Computed values

1. gaseous FeOCl, name: chlorooxoiron: binary-encounter-Bethe (BEB) theory on Hartree-Fock orbitals with an ωB97M-V threshold (remark: not checked against measurements; its ionization threshold is unsure; a ground state's spin is unsure) 12 eV total electron ionisation (EI) cross-section 0.0483 Å², 15 eV total electron ionisation (EI) cross-section 0.853 Å²
2. initially bare α-quartz SiO2(0001), closed by siloxane bridges, after replacing 1.4 O per nm² by 2 Cl each, 1.44 nm² cell: r²SCAN+rVV10 (remark: a rebuilt layer, which a real surface needn't reach) average backbond length to O before the modification for surface Si bound to 1 of the added Cl (intact backbonds only) 1.605 Å, mean interatomic distance along intact Si–O back bonds in the modified surface, for surface Si binding 1 added Cl 1.614 Å
3. antipolar ZrO2 (Pbca, No. 61) with 3.12% C occupancy of the anion positions and 3.12% of the O positions unoccupied to compensate, unstrained Zr32C2O60 supercell: r²SCAN+rVV10 (remark: not checked against measurements) theoretical bandgap energy (counting any defect levels) 2.50 eV
4. gaseous SeCl(NEt2), name: chloro(diethylamido)selenium: ωB97M-V//ωB97X-D3(BJ) (remark: not checked against measurements; the ion is at best metastable) adiabatic ionisation potential (AIP) 7.95 eV
5. GaSb (F-43m) with B on 3.12% of the Ga sites (5.5×10²⁰ cm⁻³), periodic array of neutral dopants, at the undoped r2SCAN+rVV10 lattice: r2SCAN meta-GGA (remark: not checked against measurements) theoretical lattice-strain contribution to the doping-induced band gap change 0.100 eV
6. triclinic ordered GeSe0.25S0.75 in P-1, substitutional arsenic impurity at the selenium site (As_Se), ordered phase of the alloy: DD-RSH-CAM (remark: may be too deep; this method missed its lab check) (0/-1) acceptor level above the valence band 0.33 eV, (0/-1) acceptor level below the conduction band 1.24 eV
7. O vacancy with 2 added F atoms near the amorphous HfO2/amorphous In3GaZn2O8 interface, a-In3GaZn2O8 side of interface 2, d = 0.5 Å: r2SCAN meta-GGA (remark: one site in one model; the defect moves or rebonds away from this site; a lower structure may be missing; not checked against measurements) E_bind (>0 if bound) with respect to 2 separate F_i at 5.4 Å inside a-In3GaZn2O8, EF at the a-In3GaZn2O8 valence-band maximum 2.46 eV
8. amorphous In-Ga-Zn oxide (In:Ga:Zn = 3:2:1), O atom (neighbours In at 2.01 Å (which has 5 O), In at 2.11 Å (5 O), In at 2.19 Å (5 O); 2.63 Å from the defect) at an O vacancy (charge +2; the missing O was bonded to 3 In and 1 Ga; nearest metals In at 2.3 Å, In at 2.4 Å, Ga at 2.4 Å, In at 2.5 Å and Ga at 3.7 Å), 1 eV broadening, energy scale calibrated to ZnO's measured peak: LAK with a full core hole on r²SCAN geometries (remark: such values missed their lab check; a learned potential made the glass) oxygen K-edge photoabsorption onset (defined by σ reaching 0.25 Mb) 530.28 eV, O K-edge absorption centroid position in the 528–548 eV window 538.28 eV, O K-edge XANES peak energy (peak 1 of 4) 530.6 eV, absorption peak position E_peak at the O K edge (peak 2 of 4) 532.7 eV, energy position of peak 3 of 4 in the O K-edge absorption spectrum 539.9 eV, oxygen K-edge absorption peak energy (4th of 4 peaks) 544.9 eV
9. formation of RhH(CH2CHCH2)(SH)(CO)2 from Rh(CH2CHCH2)(CO)2 and H2S by gas-phase oxidative addition: transition-state theory with Eckart tunneling on PBE0-D3(BJ)//ωB97X-D3(BJ) (remark: the same calculation in ωB97M-V missed its lab check on rates; may be far slower at low pressure) log10 rate constant (cm3 molecule-1 s-1, 100 °C, high-P limit) -22.0, log10 rate constant (cm3 molecule-1 s-1, 200 °C, high-P limit) -20.2, log10 rate constant (cm3 molecule-1 s-1, 300 °C, high-P limit) -19.0, log10 rate constant (cm3 molecule-1 s-1, 400 °C, high-P limit) -18.2
10. c-silicon, calcium interstitial (Ca_i), charge 0, spin 1, about C3v symmetry, nucleus: Si with 4 Si at 2.31 to 2.49 Å and 1 Ca at 2.56 Å, 2.56 Å from the atom with the most spin, mean of 3 alike: HSE06 hybrid DFT (remark: probably depends on the cell's size; the isotropic part lacks core polarization) ²⁹Si A-tensor principal component of least magnitude -44.8 MHz, intermediate-magnitude principal value of the ²⁹Si hyperfine tensor -45.0 MHz, largest-magnitude principal component of A(²⁹Si) -47.9 MHz
11. an intermediate of the gas-phase protolysis Ta(OH)3I2 + H2O → Ta(OH)4I + HI, singlet, whose only reacting bonds are the old H-O and the new Ta-O: PBE0-D3(BJ)//ωB97X-D3(BJ) (remark: not checked against measurements) H_rel (298 K, separated reactants as zero) -27.7 kJ/mol
12. the reaction Ru(CH3C(CH)C(CH2)CH3)* → Ru* + CH3C(CH)C(CH2)CH3* on Al/Ru-terminated RuAl(110): harmonic transition-state theory on optB88-vdW//rev-vdW-DF2 (remark: the same calculation in rev-vdW-DF2 missed its lab check on barriers) log10(kf/s⁻¹) at 200 °C 4.3, log10(kf/s⁻¹) at 300 °C 5.8, log10(kf/s⁻¹) at 400 °C 6.8, log10 of the reverse reaction rate per site in s⁻¹ at unit coverages and 300 °C 8.1
13. amorphous In-Ga-Zn oxide (In:Ga:Zn = 5:1:6), Zn atom (bonded to 4 O; 2.74 Å from the defect) at two interstitial H from a split H2 (charge 0; as one H on metal and a hydroxyl; the metals nearest to either H are Zn at 1.7 Å, Zn at 1.8 Å, In at 2.7 Å, Zn at 2.7 Å and Zn at 2.7 Å): r2SCAN meta-GGA (remark: such values missed their lab check; a learned potential made the glass) zinc-67 quadrupolar coupling C_Q 22.2 MHz, asymmetry parameter η of the electric field gradient tensor 0.48
14. bare Rh(111) surface, ordered monolayer of the thiol C10H5F17S (R-SH → RS* + ½ H2, R = 1H,1H,2H,2H-perfluorodecyl): BEEF-vdW on rev-vdW-DF2 geometries (remark: this kind of calculation missed its lab check) most stable coverage by energy per molecule (among 2.3, 2.68 and 3.22) 3.22 molecules/nm²
15. h-BN in P63/mmc, O on N's site next to O on N's site, at the measured lattice, charge +1, spin 1/2, about Cs symmetry, nucleus: N with 3 B at 1.44 Å, 3.11 Å from the atom with the most spin: HSE06 hybrid DFT site-projected net spin of p character (PAW sphere) 0.021 electrons
16. inward hopping of O at the Si termination of NbSi2(10-12), 9.8 oxygen adatoms per square nanometer (10 per cell), all left on the surface but the most weakly bound, which moves from its best surface site to its best buried site no deeper than 2.15 Å: RPBE + harmonic transition-state theory on rescaled rev-vdW-DF2 geometries and vibrations (remark: not checked against measurements; the layer reconstructs the surface, and other reconstructions may be lower; metastable, as a structure with one of the layer's atoms under the surface lies lower; the saddle leads to a state with another adatom moved) log₁₀(k/s⁻¹) at 200 °C -10.2, log₁₀(k/s⁻¹) at 300 °C -6.2, log₁₀(k/s⁻¹) at 400 °C -3.3
17. a parallel bilayer of MgCl2 on PtS2 in AbC AbC stacking, sites lettered from the bottom, anions in capitals, strained to a common lattice: optB86b-vdW (remark: not checked against measurements) vertical distance between the nearest atomic planes of adjacent layers 3.045 Å, Δφ (electrostatic potential in vacuum, above minus below) 223.7 mV, rigid-layer shear (C) mode frequency 19.9 1/cm, interlayer breathing frequency ωLB in the rigid-layer model 35.9 1/cm
18. gaseous CoCp(C2H4), name: (cyclopentadienyl)(ethylene)cobalt: G0W0@ωB97X-D3(BJ)//ωB97X-D3(BJ) (remark: not checked against measurements) BE of occupied level 13 (levels counted from the highest, degeneracies grouped) 12.8 eV, BE of occupied level 14 (levels counted from the highest, degeneracies grouped) 12.8 eV, BE of occupied level 15 (levels counted from the highest, degeneracies grouped) 13.0 eV, BE of occupied level 16 (levels counted from the highest, degeneracies grouped) 13.3 eV, BE of occupied level 17 (levels counted from the highest, degeneracies grouped) 13.4 eV, BE of occupied level 18 (levels counted from the highest, degeneracies grouped) 13.5 eV
19. *Hf(NH2)I → *Hf(NH2) + *I on the Hf/N-terminated HfN(100) facet: harmonic transition-state theory on rev-vdW-DF2 (remark: this method missed its lab check on barriers; close to its periodic image, so may depend on the cell's size; no saddle was found on the path) log10(kf/s⁻¹) at 200 °C 3.6, log10(kf/s⁻¹) at 300 °C 5.4, log10(kf/s⁻¹) at 400 °C 6.6, log10 of the reverse reaction rate per site in s⁻¹ at unit coverages and 300 °C 13.1
20. hydroxylated α-Al2O3(0001), with 15.3 bridging OH per nm², surface O atom (bonded to 2 Al, and to Ga of the adsorbate; accepting an H bond from O; level with the adsorbate-free surface's top heavy atom) beside the adsorbed product of the step O-H* + GaEt3 → O-GaEt2* + C2H6, coverage 0.73 per nm²: r²SCAN ΔSCF on r²SCAN+rVV10 geometries (remark: its lab check passed, but had no case like this; the product may have lower forms) O 1s core-level shift with respect to the substrate line -0.34 eV, O 1s initial-state shift vs. the substrate line -0.32 eV, core-hole screening contribution to the O 1s BE shift relative to the substrate signal -0.02 eV
21. the gas-phase abstraction Al(CH3)2Cl + NH2 → Al(CH2)(CH3)Cl + NH3: PBE0-D3(BJ)//ωB97X-D3(BJ) ΔH_rxn at 298 K -32.5 kJ/mol
22. cubic boron arsenide (BAs) in F-43m, sheared along [11-2] on the (111) plane with hydrostatic pressure held at 8 GPa, remaining stresses relaxed, stress and strain referenced to the hydrostatically compressed crystal: r2SCAN meta-GGA lowest phonon frequency at 35% shear strain (small-supercell wavevectors, translational modes excluded, negative if imaginary) 3.96 THz
23. amorphous Ga-Zn oxide (Ga:Zn = 1:1), Zn atom (with a share of the trapped electrons; neighbours O at 1.96, 2.10 and 2.13 Å; nearest metal Ga at 2.59 Å; 1.66 Å from the defect) at an O vacancy (charge 0; the missing O was bonded to 2 Ga and 1 Zn; nearest metals Ga at 1.6 Å, Zn at 1.7 Å, Ga at 2.8 Å, Zn at 3.0 Å and Ga at 3.2 Å): LAK ΔSCF on r²SCAN geometries (remark: not checked against measurements; a learned potential made the glass) ΔEB(Zn 2p) with respect to the pristine-film Zn average 0.02 eV
24. the aqueous cleavage of the Si-O bond of Si(CH3)(OH)2-OSiH3 (a cluster model of a low-k organosilicate) by HF, 2 further explicit waters, etchant at 1 mol/L, associative path: r²SCAN-D4/SMD//B3LYP-D4 (remark: this method missed its lab check; the change with temperature is unreliable) base-10 logarithm of the per-bond Eyring rate in s⁻¹ at 80 °C and an etchant concentration of 1 mol L⁻¹ 2.8
25. Si–N bond cleavage in water of the SiRN model cluster Si(SiH3)3–NHSiH3 by HF2⁻, 3 additional explicit water molecules, 1 M etchant, associative mechanism: ωB97M-V/C-PCM//B3LYP-D4 (remark: this method missed its lab check; the change with temperature is unreliable; ωB97M-V's Si-N barriers are far below those from measured etch rates) base-10 logarithm of the per-bond Eyring rate in s⁻¹ at 80 °C and an etchant concentration of 1 mol L⁻¹ 3.6
26. InAlP2 (P-4m2) with Ge on 6.25% of the P sites (1.4×10²¹ cm⁻³), ordered alloy, periodic array of neutral dopants, at the undoped r2SCAN lattice, no spin-orbit coupling: r2SCAN meta-GGA (remark: not checked against measurements) Fermi level depth below the valence band maximum (undoped host, rigid-band approximation, same hole concentration) 0.297 eV, g(EF) of the undoped host in the rigid-band model at equal hole concentration 9.4e+21 per eV per cm³
27. Li-Si co-doped h-BN-like AlN (4.17% Li, 8.33% Si of cation sites), constrained to be planar, σ = 0, single SQS configuration, Al42Si4Li2N48: r²SCAN+rVV10 ECN of N 4.6, average bond length of N 1.931 Å
28. GeSe2 in the amorphous state, reaction Se-Se + CH3OH → Se-OCH3 + H-Se of one molecule with one Se-Se bond, at one typical 2.35 Å bond, attacked Se bonded to 1 Se and 1 Ge, leaving Se bonded to 1 Se and 1 Ge at 97° to the bond: r²SCAN+rVV10 (remark: barely checked against measurements; a learned potential made the glass; probably about 0.2 eV too low, to judge by coupled cluster on molecules; includes a lasting rearrangement of the glass) transition state energy ETS (referenced to the free gas and pristine glass) 2.08 eV
29. In-Zn-O in the amorphous phase (In:Zn at. ratio 2:1), O atom (bonded to 3 In and 1 Zn; 3.59 Å from the defect) at interstitial H (charge +1; as a hydroxyl; nearest metals Zn at 2.4 Å, Zn at 2.5 Å, In at 2.6 Å, Zn at 2.6 Å and Zn at 3.0 Å): HSE06 on r²SCAN geometries (remark: such values missed their lab check; a learned potential made the glass; the sign means little, as η is near 1) C_Q(¹⁷O) 1.37 MHz
30. 4H-silicon carbide, substitutional silver impurity at the silicon site (Ag_Si), 4H polytype, charge -1, spin 1, on the hexagonal site of Si, about C3v symmetry, nucleus: Si with 4 C at 1.84 to 1.90 Å, 1.84 Å from the atom with the most spin, mean of 6 alike: r²SCAN on HSE06 geometries local spin population from Voronoi analysis 0.013 electrons
31. O vacancy with added NH near the interface of Al2SiO5 on GaN(0001), a-Al2SiO5/GaN(0001) Ga-face, interface 1, 0.8 Å into the a-Al2SiO5: r2SCAN meta-GGA (remark: one site in one model; a metastable level in HSE06; the same calculation in HSE06 missed its lab check) ε(+2/+1) − E_VBM, GaN 0.85 eV, ε(+1/0) − E_VBM, GaN 0.24 eV
32. β-silicon nitride, defect pair of a substitutional germanium impurity at the silicon site and silicon on the nitrogen site (Ge_Si–Si_N), S = 1/2 center of charge +2 and roughly Cs symmetry, on the N site coordinated by 3 Si at 1.74 Å on average: r²SCAN on HSE06 geometries total germanium spin population 0.28 electrons, total nitrogen spin population 0.35 electrons, total silicon spin population 0.37 electrons